BaReIrB2 [I-4m2, #119]
functional: r²SCAN
calculated density: 9.65 g/cm3
energy relative to competing phases: 118 meV/atom
atomization energy per atom: 6.16 eV per atom
electronic DOS g(E_F): 0.50 per eV per atom

Be8GeSi2As2Se7 [Pmm2, #25]
functional: r²SCAN
calculated density: 4.16 g/cm3
energy relative to competing phases: 24 meV/atom
atomization energy per atom: 4.04 eV per atom